Compound & Space group & System & Theory & Remark & Result \\
\hline
Ba$_2$ZnBi$_2$ & Ibam & (010) plane strained biaxially by +3% & PBEsol+D3(BJ) & - & energy relative to the unstrained cell 16.91 meV/atom; mean in-plane stress, positive in tension 2.389 GPa \\
ZrS$_3$ (zirconium trisulfide) & P2$_1$/m & (001) plane strained biaxially by +1% & DFT-LDA & - & energy relative to the unstrained cell 1.931 meV/atom; mean in-plane stress, positive in tension 1.540 GPa \\
BiSbSeTe$_2$ & - & 2D sheet, -1.5% equibiaxial in-plane strain & GGA-PBE & - & energy relative to the unstrained cell 3.610 meV/atom; mean in-plane stress, positive in tension -1.223 N/m \\
TiWO$_5$ & Amm2 & (100) plane strained biaxially by +1.5% & MACE-MPA-0 (machine-learned potential) & - & energy relative to the unstrained cell 7.653 meV/atom; mean in-plane stress, positive in tension 5.792 GPa \\
Mg$_2$Zn$_3$CdO$_6$ & Cm & uniaxial strain ∥ [010]: +3%, transverse dimensions constant & GGA-PBEsol & - & energy relative to the unstrained cell 5.930 meV/atom; uniaxial stress, positive in tension 5.241 GPa \\
TaNbO4 & P21/c & -1.5% biaxial strain in the (010) plane, other dimensions held & MACE-MPA-0 (machine-learned potential) & - & energy relative to the unstrained cell 8.386 meV/atom; mean in-plane stress, positive in tension -7.429 GPa \\
ZnHgTe$_2$ & P$\bar{4}$m2 & (001) plane strained biaxially by +1% & DFT-LDA & - & energy relative to the unstrained cell 0.942 meV/atom; mean in-plane stress, positive in tension 0.492 GPa \\
HfTiO4 & C2 & +2% biaxial strain in the (001) plane, other dimensions held & optB88-vdW & - & energy relative to the unstrained cell 11.11 meV/atom; mean in-plane stress, positive in tension 6.466 GPa \\
FeCoPtNi & Pmmm & +2% biaxial strain in the (001) plane, other dimensions held & EAM (force field) & - & energy relative to the unstrained cell 10.63 meV/atom; mean in-plane stress, positive in tension 6.935 GPa \\
In2PAs & P-4m2 & +0.75% uniaxial strain along [001] & GFN1-xTB (tight binding) & - & energy relative to the unstrained cell 0.170 meV/atom; uniaxial stress, positive in tension 0.277 GPa \\
cubic antiperovskite lithium oxychloride & - & (111) plane strained biaxially by +2.25% & GGA-PBEsol & - & energy relative to the unstrained cell 3.965 meV/atom; mean in-plane stress, positive in tension 2.774 GPa \\
titanium bismuth iron oxide TiBiFe2O6 & #146 & +2% biaxial strain in the (0001) plane, other dimensions held & GGA-PBEsol & doubtful & energy relative to the unstrained cell 10.17 meV/atom \\
VWS2Se2 & - & sheet, +2% uniaxial strain in its plane, at right angles to a shortest lattice vector & PET-MAD-S 1.6 (machine-learned potential) & - & energy relative to the unstrained cell 3.599 meV/atom; uniaxial stress, positive in tension 1.872 N/m \\
CdI2 & - & sheet, -1.5% biaxial strain in its plane & SevenNet-0 (machine-learned potential) & - & energy relative to the unstrained cell 2.311 meV/atom; mean in-plane stress, positive in tension -0.471 N/m \\
zinc-blende beryllium selenide & F$\bar{4}$3m & uniaxial strain ∥ [111]: -3.6%, transverse dimensions constant & PBE+D3(BJ) & - & energy relative to the unstrained cell 12.69 meV/atom; uniaxial stress, positive in tension -6.844 GPa \\
hexagonal cadmium telluride & - & -3% (0001) biaxial strain, out-of-plane dimension fixed & SevenNet-0 (machine-learned potential) & - & energy relative to the unstrained cell 16.96 meV/atom; mean in-plane stress, positive in tension -2.611 GPa \\
InNbS$_3$ & - & 2D sheet, +0.75% equibiaxial in-plane strain & DFT-LDA & - & energy relative to the unstrained cell 0.694 meV/atom; mean in-plane stress, positive in tension 0.825 N/m \\
Ir$_2$Cu & I4/mcm & (001) plane strained biaxially by +1% & PET-OMAD-S (machine-learned potential) & - & energy relative to the unstrained cell 3.314 meV/atom; mean in-plane stress, positive in tension 3.962 GPa \\
Ta2CS & Amm2 & +2.4% biaxial strain in the (001) plane, other dimensions held & GGA-PBEsol & - & energy relative to the unstrained cell 20.24 meV/atom; mean in-plane stress, positive in tension 9.175 GPa \\
BaSrZr2O6 & Fm-3m & +1.12% shear strain between [110] and [001] & optB88-vdW & - & energy relative to the unstrained cell 0.492 meV/atom; shear stress 0.946 GPa \\
W2MoO9 & P-3m1 & +3% uniaxial strain along [0001], other dimensions held & GGA-PBEsol & - & energy relative to the unstrained cell 11.79 meV/atom; uniaxial stress, positive in tension 9.410 GPa \\
WMoS$_3$Te & Imm2 & (010) plane strained biaxially by -1.5% & PBE+D3(BJ) & - & energy relative to the unstrained cell 7.059 meV/atom; mean in-plane stress, positive in tension -3.876 GPa \\
TiMoGeSi3 & C2 & -2.25% biaxial strain in the (001) plane & PET-MAD-S 1.6 (machine-learned potential) & - & energy relative to the unstrained cell 14.30 meV/atom; mean in-plane stress, positive in tension -7.645 GPa \\
In$_3$GaP$_2$As$_2$ & Cm & [010] axis strained uniaxially by -0.5% & MACE-MPA-0 (machine-learned potential) & - & energy relative to the unstrained cell 0.149 meV/atom; uniaxial stress, positive in tension -0.358 GPa \\